DFT results

r2SCAN predicts that copper chloride (Cu3Cl4) (P-43m, cubic) has an enthalpy of formation of -0.69 eV/atom.

r2SCAN gives KBS2O8 (P1, triclinic) an enthalpy of formation of -1.75 eV/atom.

r2SCAN+U predicts that iron molybdenum oxide (FeMoO4) (I4/mmm, tetragonal) has an enthalpy of formation of -1.66 eV/atom. Experiment gives FeMoO4 (phase not stated) a formation enthalpy of -257.5 kcal/mol (298 K).

r2SCAN predicts that nickel palladium oxide (NiPdO2) (P6_3/mmc, hexagonal) has an enthalpy of formation of -0.90 eV/atom.

PBE predicts that double perovskite La2MgMnO6 has an enthalpy of formation of -2.85 eV/atom.

PBE gives CaPtGa (Pnma) an enthalpy of formation of -0.91 eV/atom.

r2SCAN predicts that Hg2OF2 (C2/m, monoclinic) has an enthalpy of formation of -1.13 eV/atom.

PBE gives Sr2CuTeO6 (I4/m, tetragonal) an enthalpy of formation of -1.76 eV/atom.

r2SCAN gives CaNH (Pnma, orthorhombic) an enthalpy of formation of -0.90 eV/atom.

r2SCAN+rVV10 gives ordered TiSe0.6S1.4 (Cm, monoclinic) an enthalpy of formation of -1.45 eV/atom.

PBE gives Cs3Ag3P2 (R-3m) an enthalpy of formation of -0.34 eV/atom.

r2SCAN+rVV10 gives Li3ZnInGe2 (R3m) an enthalpy of formation of -0.33 eV/atom.